cubic Cr4GaCuS8 (F-43m, No. 216) by r²SCAN and HSE06 (remark: signs depend on the cell's orientation) → piezoelectric strain tensor component d14 -0.8 pC/N
BaCo(CO3)F2 (P63) by r²SCAN+U and HSE06 (remark: signs depend on the cell's orientation) → piezoelectric strain tensor component d14 -0.5 pC/N, piezoelectric strain tensor component d15 -0.1 pC/N, piezoelectric strain tensor component d31 0.1 pC/N, piezoelectric strain tensor component d33 -3.8 pC/N
rhombohedral GaCdSbSe (R3m, No. 160) by r²SCAN+rVV10 and r²SCAN (remark: signs depend on the cell's orientation) → piezoelectric strain tensor component d15 -0.4 pC/N, piezoelectric strain tensor component d22 -0.3 pC/N, piezoelectric strain tensor component d31 0.1 pC/N, piezoelectric strain tensor component d33 -0.8 pC/N
monoclinic Nb3O7F (Cm, No. 8) by r²SCAN (remark: signs depend on the cell's orientation) → piezoelectric strain tensor component d11 0.1 pC/N, piezoelectric strain tensor component d12 -0.1 pC/N, piezoelectric strain tensor component d13 0.1 pC/N, piezoelectric strain tensor component d15 0.8 pC/N, piezoelectric strain tensor component d24 0.7 pC/N, piezoelectric strain tensor component d26 0.5 pC/N
tetragonal CrFeTeO6 (P42nm, No. 102) by r²SCAN+U and HSE06 (remark: signs depend on the cell's orientation) → piezoelectric strain tensor component d15 2.0 pC/N, piezoelectric strain tensor component d31 0.9 pC/N, piezoelectric strain tensor component d33 -1.2 pC/N
hexagonal ZnO (P63mc, No. 186) by r²SCAN (remark: signs depend on the cell's orientation) → piezoelectric strain tensor component d15 -13.7 pC/N, piezoelectric strain tensor component d31 -4.6 pC/N, piezoelectric strain tensor component d33 9.2 pC/N
SrCaB5O9Cl·H2O (P1) by r²SCAN (remark: signs depend on the cell's orientation) → piezoelectric strain tensor component d11 1.2 pC/N, piezoelectric strain tensor component d12 -0.4 pC/N, piezoelectric strain tensor component d13 1.5 pC/N, piezoelectric strain tensor component d14 -5.5 pC/N, piezoelectric strain tensor component d15 -1.0 pC/N, piezoelectric strain tensor component d16 -1.8 pC/N
cubic Mn4Be3Ge3O12Se (P-43n, No. 218) by r²SCAN+U and HSE06 (remark: signs depend on the cell's orientation) → piezoelectric strain tensor component d14 2.6 pC/N
triclinic FeSi4As4 (P1, No. 1) by r²SCAN (remark: signs depend on the cell's orientation) → piezoelectric strain tensor component d31 0.0 pC/N, piezoelectric strain tensor component d32 -0.3 pC/N, piezoelectric strain tensor component d33 0.6 pC/N, piezoelectric strain tensor component d34 1.7 pC/N, piezoelectric strain tensor component d35 -1.6 pC/N, piezoelectric strain tensor component d36 0.6 pC/N
tetragonal TiCu2Ag2S4 (I-42m, No. 121) by r²SCAN (remark: signs depend on the cell's orientation) → piezoelectric strain tensor component d14 -19.7 pC/N, piezoelectric strain tensor component d36 -1.9 pC/N
BaGa2GeS6 (P1) by r²SCAN (remark: signs depend on the cell's orientation) → piezoelectric strain tensor component d11 1.4 pC/N, piezoelectric strain tensor component d12 -1.5 pC/N, piezoelectric strain tensor component d13 -2.4 pC/N, piezoelectric strain tensor component d14 4.5 pC/N, piezoelectric strain tensor component d15 27.4 pC/N, piezoelectric strain tensor component d16 -9.0 pC/N
triclinic Ga2MnTeSe3 (P1, No. 1) by r²SCAN+rVV10 and PBEsol+U (remark: signs depend on the cell's orientation) → piezoelectric strain tensor component d21 -0.3 pC/N, piezoelectric strain tensor component d22 0.8 pC/N, piezoelectric strain tensor component d23 -0.3 pC/N, piezoelectric strain tensor component d24 0.6 pC/N, piezoelectric strain tensor component d25 -1.5 pC/N, piezoelectric strain tensor component d26 1.2 pC/N
cubic ordered Mg0.75Hg0.25S (P-43m, No. 215) by r²SCAN (remark: signs depend on the cell's orientation) → piezoelectric strain tensor component d14 12.1 pC/N
monoclinic Mo2BaTeO9 (P21, No. 4) by r²SCAN (remark: signs depend on the cell's orientation) → piezoelectric strain tensor component d34 7.5 pC/N, piezoelectric strain tensor component d36 15.4 pC/N
monoclinic HgAg2GeTeS3 (Cm, No. 8) by r²SCAN+rVV10 and r²SCAN (remark: signs depend on the cell's orientation) → piezoelectric strain tensor component d31 3.4 pC/N, piezoelectric strain tensor component d32 -1.1 pC/N, piezoelectric strain tensor component d33 0.1 pC/N, piezoelectric strain tensor component d35 -0.6 pC/N
Sr3CaCu2O6 (Cm) by r²SCAN and HSE06 (remark: signs depend on the cell's orientation) → piezoelectric strain tensor component d31 -0.1 pC/N, piezoelectric strain tensor component d32 -0.1 pC/N, piezoelectric strain tensor component d33 0.0 pC/N, piezoelectric strain tensor component d35 -0.4 pC/N
Sc11Nb3O24 (P1) by r²SCAN (remark: signs depend on the cell's orientation) → piezoelectric strain tensor component d21 -0.2 pC/N, piezoelectric strain tensor component d22 0.9 pC/N, piezoelectric strain tensor component d23 1.5 pC/N, piezoelectric strain tensor component d24 0.1 pC/N, piezoelectric strain tensor component d25 -2.2 pC/N, piezoelectric strain tensor component d26 -1.8 pC/N
Cu3TaTeSe2S (Cm) by r²SCAN (remark: signs depend on the cell's orientation) → piezoelectric strain tensor component d31 -2.7 pC/N, piezoelectric strain tensor component d32 3.1 pC/N, piezoelectric strain tensor component d33 0.3 pC/N, piezoelectric strain tensor component d35 0.7 pC/N
TmAgTe2 (P-421m) by r²SCAN+rVV10 and r²SCAN (remark: signs depend on the cell's orientation) → piezoelectric strain tensor component d14 -3.4 pC/N, piezoelectric strain tensor component d36 -13.2 pC/N
half-Heusler CoVGe by r²SCAN (remark: signs depend on the cell's orientation) → piezoelectric strain tensor component d14 -16.2 pC/N
monoclinic ordered Sn0.25Ge0.75Se (Pm, No. 6) by r²SCAN+rVV10 and r²SCAN (remark: signs depend on the cell's orientation) → piezoelectric strain tensor component d31 1.8 pC/N, piezoelectric strain tensor component d32 0.1 pC/N, piezoelectric strain tensor component d33 7.2 pC/N, piezoelectric strain tensor component d35 -0.3 pC/N
Sm(HCO2)3 (R3m) by r²SCAN (remark: signs depend on the cell's orientation) → piezoelectric strain tensor component d15 -6.4 pC/N, piezoelectric strain tensor component d22 3.8 pC/N, piezoelectric strain tensor component d31 0.4 pC/N, piezoelectric strain tensor component d33 -3.0 pC/N
orthorhombic Ga4Ca3O9 (Cmm2, No. 35) by r²SCAN (remark: signs depend on the cell's orientation) → piezoelectric strain tensor component d15 -3.0 pC/N, piezoelectric strain tensor component d24 -8.6 pC/N, piezoelectric strain tensor component d31 -1.4 pC/N, piezoelectric strain tensor component d32 -0.7 pC/N, piezoelectric strain tensor component d33 0.6 pC/N
triclinic InZnF4 (P1, No. 1) by r²SCAN (remark: signs depend on the cell's orientation) → piezoelectric strain tensor component d21 2.6 pC/N, piezoelectric strain tensor component d22 -0.1 pC/N, piezoelectric strain tensor component d23 -5.7 pC/N, piezoelectric strain tensor component d24 11.3 pC/N, piezoelectric strain tensor component d25 2.2 pC/N, piezoelectric strain tensor component d26 3.7 pC/N
MgHg2S3 (Imm2) by r²SCAN+rVV10 and r²SCAN (remark: signs depend on the cell's orientation) → piezoelectric strain tensor component d15 -25.6 pC/N, piezoelectric strain tensor component d24 24.0 pC/N, piezoelectric strain tensor component d31 -14.1 pC/N, piezoelectric strain tensor component d32 9.7 pC/N, piezoelectric strain tensor component d33 4.7 pC/N
triclinic Hf7CeO16 (P1, No. 1) by r²SCAN (remark: signs depend on the cell's orientation) → piezoelectric strain tensor component d11 2.8 pC/N, piezoelectric strain tensor component d12 -5.5 pC/N, piezoelectric strain tensor component d13 -1.6 pC/N, piezoelectric strain tensor component d14 1.0 pC/N, piezoelectric strain tensor component d15 3.7 pC/N, piezoelectric strain tensor component d16 -1.0 pC/N
Ca5TiN4F2 (Amm2) by r²SCAN (remark: signs depend on the cell's orientation) → piezoelectric strain tensor component d15 27.5 pC/N, piezoelectric strain tensor component d24 -56.7 pC/N, piezoelectric strain tensor component d31 7.1 pC/N, piezoelectric strain tensor component d32 -8.0 pC/N, piezoelectric strain tensor component d33 0.5 pC/N
cubic InAuZr (F-43m, No. 216) by r²SCAN (remark: signs depend on the cell's orientation) → piezoelectric strain tensor component d14 3.9 pC/N
rhombohedral BeZn3S4 (R3m, No. 160) by r²SCAN (remark: signs depend on the cell's orientation) → piezoelectric strain tensor component d15 0.9 pC/N, piezoelectric strain tensor component d22 0.5 pC/N, piezoelectric strain tensor component d31 0.5 pC/N, piezoelectric strain tensor component d33 -0.9 pC/N
trigonal MoWSeS3 (P3m1, No. 156) by r²SCAN+rVV10 and r²SCAN (remark: signs depend on the cell's orientation) → piezoelectric strain tensor component d15 -0.1 pC/N, piezoelectric strain tensor component d22 0.0 pC/N, piezoelectric strain tensor component d31 0.0 pC/N, piezoelectric strain tensor component d33 -0.1 pC/N
triclinic MoSc2CaO6 (P1, No. 1) by r²SCAN+U and HSE06 (remark: signs depend on the cell's orientation) → piezoelectric strain tensor component d21 -0.7 pC/N, piezoelectric strain tensor component d22 -0.5 pC/N, piezoelectric strain tensor component d23 -0.1 pC/N, piezoelectric strain tensor component d24 -5.1 pC/N, piezoelectric strain tensor component d25 -1.8 pC/N, piezoelectric strain tensor component d26 -6.0 pC/N
tetragonal Bi4Ni4Zr3 (I-42m, No. 121) by r²SCAN (remark: signs depend on the cell's orientation) → piezoelectric strain tensor component d14 -3.0 pC/N, piezoelectric strain tensor component d36 -2.5 pC/N